First-principles data

## wurtzite BeO with Zn on 8.33% of the cation sites, stress-free, one quasi-random Be44Zn4O48 cell
DFT-LDA results
remark: not checked against measurements
lattice constant a: 2.712 Å
lattice constant c: 4.400 Å

## amorphous multicomponent oxide with In, Ga and Zn cations in a mole ratio of 5:1:3, Ga atom (bonded to 5 O; 3.51 Å from the defect) at an O vacancy holding one H (charge -1; as H on metal; the missing O was bonded to 1 Ga and 2 Zn; nearest metals In at 1.6 Å, In at 1.8 Å, Zn at 1.9 Å, Zn at 3.5 Å and In at 3.6 Å)
HSE06 on r2SCAN geometries results
remark: such values missed their lab check; a learned potential made the glass; it may ionize in a larger cell; metals trap two of the electrons, and in HSE06 such forms are almost never as stable as charge +1
quadrupole coupling C_Q of ⁷¹Ga: -25.1 MHz

## the aqueous cleavage of the Ge-H bond of Ge(GeH3)2(OH)-H (a cluster model of germanium) by HF, 3 further explicit waters, etchant at 1 mol/L, direct path with no adduct
PBE0-D3(BJ)/SMD//B3LYP-D4 results
remark: this method missed its lab check; ωB97M-V's barriers for Ge and SiGe are far above those from measured etch rates
Gibbs energy barrier at 25 °C (largest rise from the reactants or any minimum reached first): 117.2 kJ/mol
log10 of the Eyring rate per bond in s⁻¹ (25 °C, 1 mol/L of etchant): -7.7

## amorphous multicomponent oxide with In, Ga and Zn cations in a mole ratio of 5:1:6, O atom (bonded to 2 In and 1 Zn at 1.89 to 2.11 Å), quenched structure 1, no defects
r2SCAN with semicore states results
remark: such values missed their lab check; a learned potential made the glass
quadrupole coupling C_Q of ¹⁷O: 4.45 MHz

## intermetallic Li2AuSn (space group F-43m, #216), r²SCAN geometry
r2SCAN + SOC + Boltzmann transport with a constant relaxation time results
remark: the same calculation in r2SCAN missed its lab check on Hall coefficients for a constant mean free path
ordinary weak-field Hall coefficient at 295 K (negative if electron-like): 2.28 ×10⁻¹⁰ m³/C

## LuNi2Ge2 (lutetium nickel germanide) (space group I4/mmm, #139), r²SCAN geometry
LAK + Boltzmann transport with a constant mean free path results
remark: not checked against measurements
transverse orbital magnetoresistance Δρ/ρ (averaged over three axes, with field times mean free path at 100 T nm): 1.0 %
transverse orbital magnetoresistance Δρ/ρ (averaged over three axes, with field times mean free path at 1000 T nm): 22 %
longitudinal orbital magnetoresistance Δρ/ρ (averaged over three axes, with field times mean free path at 100 T nm): 0.50 %
longitudinal orbital magnetoresistance Δρ/ρ (averaged over three axes, with field times mean free path at 1000 T nm): 11 %

## (100) facet of CoSi, Co/Si-terminated, with adsorbed CH2CHCH2, supercell area of 1.17 nm²
rev-vdW-DF2 results
work function (3.4 per nm²): 4.07 eV
mean Bader charge per adsorbate (3.4 per nm²): -0.75 e
work function (4.3 per nm²): 4.04 eV
mean Bader charge per adsorbate (4.3 per nm²): -0.75 e
work function (5.1 per nm²): 4.08 eV
mean Bader charge per adsorbate (5.1 per nm²): -0.76 e

## bare rutile-phase SnO2(110) slab, reaction Sn(Me2amd)* + H(Me2amd)(g) → Sn(Me2amd)2* + H* (on O) (Me2amd = N,N'-dimethylacetamidinate) at a top Sn atom (originally bonded to 5 O), 1.29 nm² supercell
r2SCAN+rVV10 results
remark: not checked against measurements; a state may be metastable; sensitive to the slab's thickness
reaction energy of the ligand's uptake: -0.64 eV

## Co_3 on single-layer MoSe2, putative global minimum, unreacted with the surface
r2SCAN+rVV10 results
remark: this method missed its lab check; rests on an intact structure that is metastable against reacting with the surface; the reference is hcp Co, though this method puts fcc lower
energy per atom relative to the bulk metal: 2.46 eV

## In-Zn-O in the amorphous phase (In:Zn at. ratio 2:1), O atom (bonded to 4 In; 2.82 Å from the defect) at interstitial H (charge +1; as a hydroxyl; nearest metals Zn at 2.4 Å, In at 2.7 Å, In at 2.7 Å, Zn at 2.8 Å and In at 2.9 Å)
r2SCAN meta-GGA results
remark: not checked against measurements; a learned potential made the glass; includes a lasting rearrangement of the glass; without the cell's charged background, about 0.2 eV higher per unit of positive charge; with the core hole its sign may differ
initial-state O 1s binding-energy shift (relative to its element's mean in the defect-free film): 0.14 eV
initial-state O 1s binding-energy shift (relative to the same atom without the defect): -0.01 eV

## lateral N diffusion within the coincidence-lattice interface of Rh(111) on Ti-terminated TiN(111), 16:13 coincidence cell, rotation angle 13.9°, TiN strained by -0.4% and -0.4%
GGA-PBEsol results
remark: the same calculation in r2SCAN missed its lab check; an idealized interface
migration barrier of the interstitial N (along [-101]): 2.11 eV
migration barrier of the interstitial N (along [1-21]): 2.11 eV

## Ga vacancy near the interface of Al2O3 on GaN(0001), 6.1 Å into the GaN from interface 1, the Ga face, (0001), of GaN against Al2O3, at a site bonded to 4 N, Fermi level at the VBM of GaN, against α-Ga
HSE06 hybrid DFT results
remark: one site in one model; the defect moves or rebonds away from this site; a hybrid's energy for a metal is a doubtful reference; not checked against measurements
formation energy (charge +4): 5.21 eV
formation energy (charge +3): 5.30 eV
formation energy (charge +2): 6.22 eV

## TeOCl⁻ + Cl dissociation channel of isolated TeOCl2⁻
ωB97M-V//ωB97X-D3(BJ) results
remark: not checked against measurements; a ground state's spin is unsure
dissociation energy at 0 K: 3.12 eV

## Si2H6/a-HfO2 with 6.7 surface OH groups per nm², molecular adsorption, coverage 0.84 nm⁻²
RPBE-D3//r2SCAN+rVV10 results
remark: not checked against measurements; one small patch, and a learned potential made the glass
adsorption energy (negative if bound): -0.62 eV

## gaseous Mo(O2CH), name: (formato)molybdenum
ωB97M-V without VV10//ωB97X-D3(BJ) results
remark: not checked against measurements
mean static electronic polarizability: 11.1 Å³

## SiH3 on bare TiO2 anatase (101), molecular adsorption, coverage 0.86 nm⁻²
r2SCAN+rVV10 results
remark: not checked against measurements; a self-trapped state could be lower; the gap nearly closes, so it's sensitive to the cell and method
adsorption energy (negative if bound): -2.63 eV

## substitutional nitrogen at the O site in the 180° polarization domain wall lying on (010) in Pca2_1 HfO2, defect of charge -1 at the 4-coordinated O site (0.25, 0.25, 0.25) in paraelectric parent coordinates, one per 53 Å² of Pbca-like wall, tetragonal pattern inverted, polar layers unshifted, oxygen traversing the cation plane as the wall advances
LDA on r2SCAN+rVV10 geometries results
remark: not checked against measurements
barrier for the same area of wall without the defect: 0.840 eV

## bare Cu(111) surface, surface Cu atom (bonded to 9 Cu, and to Ge and I of the adsorbate; level with the adsorbate-free surface's top heavy atom) beside reacted GeI4 (split into GeI (on Cu) and 3 × I (on Cu)), at a coverage of 1.14/nm²
r2SCAN ΔSCF on r2SCAN+rVV10 geometries results
remark: its lab check passed, but had no case like this; other products may be lower
core-level Cu 2p3/2 binding energy (from the Fermi level, calibrated to one measured line): 932.82 eV
core-level Cu 2p3/2 binding-energy shift (relative to the substrate's own line): 0.02 eV
initial-state part of the Cu 2p3/2 shift (relative to the substrate's own line): -0.10 eV
final-state (screening) part of the Cu 2p3/2 shift (relative to the substrate's own line): 0.12 eV

## In-Ga-O in the amorphous phase (In:Ga at. ratio 2:1), O atom (bonded to 1 In and 2 Ga; 3.33 Å from the defect) at interstitial H (charge -1; as a hydroxyl; nearest metals In at 2.4 Å, In at 2.6 Å, In at 2.7 Å, In at 2.8 Å and Ga at 3.1 Å)
r2SCAN meta-GGA results
remark: such values missed their lab check; a learned potential made the glass; metals trap two of the electrons, and in HSE06 such forms are almost never as stable as charge +1
quadrupole coupling C_Q of ¹⁷O: 4.92 MHz
field-gradient asymmetry η: 0.19

## gaseous CoMe(CO)2, name: dicarbonyl(methyl)cobalt
ωB97X-D3(BJ) results
shortest Co-C distance (center to ligand): 1.880 Å
longest Co-C distance (center to ligand): 1.993 Å
smallest C-Co-C angle: 101 degrees
largest C-Co-C angle: 147 degrees

## an isolated pair of neutral H and Rb atoms, lowest electronic state found, spin-unrestricted
scalar-relativistic Hartree-Fock results
remark: unlike r2SCAN's
net number of unpaired spins (1 Å apart): 2

## an O vacancy in amorphous In-Zn oxide (In:Zn = 5:1), 174-atom sample no. 7
HISS + transition-state theory with r2SCAN prefactors results
remark: a learned potential made the glass; not checked against measurements; the highest saddle's energy is only estimated; corrected for the glass's own relaxation
activation energy of the defect's diffusivity (charge +2, 100 to 400 °C): 0.91 eV
log10 of the diffusivity's Arrhenius prefactor in cm²/s (charge +2, 100 to 400 °C): -1.2

## TiN(111), with a full layer of O in the places of the next N, and H on one O in three, C atom (in a molecule with no bond to the surface; bonded to 3 H and N; one of 3 alike) of intact adsorbed NMe3, coverage 1.08 per nm²
r2SCAN ΔSCF on r2SCAN+rVV10 geometries results
remark: not checked against measurements; an idealized termination
initial-state part of the C 1s shift (relative to C bonded to 3 H and N in gaseous NMe3, after adding the adsorbate-free surface's work function): 1.54 eV

## oxidative attack of aqueous H2O2, accompanied by the H3O⁺ ion, on the Si–Ge bond of the Si(GeH3)(OH)2-GeH3 cluster representing SiGe, 1 mol dm⁻³ preassociated etchant, 3 further water molecules treated explicitly, oxidation in more than one elementary step
ωB97M-V/SMD//B3LYP-D4 results
remark: this method missed its lab check
Gibbs energy of the reactant complex relative to the separated reactants (25 °C): 7.6 kJ/mol
Gibbs energy of the first transition state relative to the separated reactants (Si-O forms and 2 H transfers, 25 °C): 53.7 kJ/mol
Gibbs energy of the intermediate relative to the separated reactants (adduct, 25 °C): 48.7 kJ/mol
Gibbs energy of the second transition state relative to the separated reactants (Ge-O forms, Si-Ge breaks, O-O breaks and H transfer, 25 °C): 79.9 kJ/mol
Gibbs energy of the product complex relative to the separated reactants (25 °C): -467.7 kJ/mol